| formula | case | theory | remark | result |
|---|---|---|---|---|
| MoO<sub>2</sub>I(ads) → MoO<sub>2</sub>(ads) + I(ads) on the Mo(321) surface | - | rev-vdW-DF2 | this method puts whole depositions too far uphill | ΔE<sub>r</sub> (each adsorbed species calculated separately) -0.94 eV |
| P-doped 4H-SiC (P6₃mc, 1.0×10²¹ cm⁻³, 2.08% of Si sites substituted) | periodic array of neutral dopants, site beside 4 C (quasi-cubic), at the undoped r2SCAN lattice, site symmetry 3m, no spin-orbit coupling | HSE06 on r2SCAN geometries | this method missed its lab check; another form is close in energy, and other methods may prefer it | electron effective mass from the plasma frequency (undoped host, rigid bands, same n) 0.421 m_0; bare plasma energy for the same number of electrons in the rigid bands of the undoped host 1.82 eV |
| amorphous In-Zn oxide (In:Zn = 1:3) | nearest metal to an H on metal at an O vacancy holding two H (charge +2) | HSE06 ΔSCF on r2SCAN geometries | not checked against measurements; a learned potential made the glass | 1-sigma scatter of the Zn 2p core-electron binding energy shift (ΔCEBE) across 4 sites where the atom concerned is zinc 0.30 eV |
| gaseous ZrEtCl | name: chloro(ethyl)zirconium | CCSD(T)//ωB97X-D3(BJ) | not checked against measurements; a ground state's spin is unsure | ionisation energy (vertical) 6.51 eV; adiabatic IE 6.34 eV; electron affinity E(optimized neutral) − E(optimized anion) 0.99 eV |